DFT results

| compound | space group | method | result |
|---|---|---|---|
| NaLiMgCl4 | Imma, orthorhombic | r²SCAN | average Bader volume per Na atom 8.5 Å3; average Bader volume per Li atom 4.0 Å3; average Bader volume per Mg atom 5.7 Å3; average Bader volume per Cl atom 33.8 Å3 |
| BaCdS2 | Pnma | r2SCAN+rVV10 | average Bader volume per Ba atom 26.3 Å3; average Bader volume per Cd atom 19.3 Å3; average Bader volume per S atom 29.8 Å3 |
| Ti3RhAl2C | Fd-3m, cubic | r²SCAN | average Bader volume per Ti atom 10.5 Å3; average Bader volume per Rh atom 29.7 Å3; average Bader volume per Al atom 10.5 Å3; average Bader volume per C atom 14.3 Å3 |
| BaBPO5 | P3221, trigonal | r²SCAN | average Bader volume per Ba atom 23.4 Å3; average Bader volume per B atom 1.2 Å3; average Bader volume per P atom 2.8 Å3; average Bader volume per O atom 15.1 Å3 |
| Ca2Au3Bi | P6/mmm, hexagonal | r²SCAN | average Bader volume per Ca atom 14.1 Å3; average Bader volume per Au atom 28.2 Å3; average Bader volume per Bi atom 31.6 Å3 |
| La3Ni2P2N3 | I4/mmm, tetragonal | r²SCAN | average Bader volume per La atom 19.7 Å3; average Bader volume per Ni atom 11.6 Å3; average Bader volume per P atom 13.0 Å3; average Bader volume per N atom 15.5 Å3 |
| LaSbP2 | Cm, monoclinic | r²SCAN | average Bader volume per La atom 21.3 Å3; average Bader volume per Sb atom 24.8 Å3; average Bader volume per P atom 26.5 Å3 |
| Y3RhGe3 | C2/m, monoclinic | r²SCAN | average Bader volume per Y atom 16.5 Å3; average Bader volume per Rh atom 21.7 Å3; average Bader volume per Ge atom 25.8 Å3 |